Computed values

crystal; space group; method; calculated band gap [eV]
monoclinic BiCmO₃; C2/m; r2SCAN; 1.97
orthorhombic K₂HfS₃; Cmcm; HSE06; 2.70
orthorhombic Sc₃IrGaAl₂Ge₂; Amm2; r2SCAN; 0.00
orthorhombic Ba₂BiGeS₅; Cmc2₁; HSE06; 0.00
CoSnO3; R-3; HSE06; 2.76
VNi5; Cmmm; r2SCAN; 0.00
tetragonal La₂PtO₄; I4/mmm; HSE06; 0.76
orthorhombic K₃Pd₂O₄; Cmcm; r2SCAN; 0.00
rhombohedral SrB₂S₄; R-3; HSE06; 3.94
orthorhombic Na₃TcCl₈; C222; r2SCAN+rVV10; 0.00
rhombohedral Mg₂Fe₃Sn; R-3m; HSE06; 0.00
monoclinic Ba₃TiNb₄O₁₅; Pc; HSE06; 3.70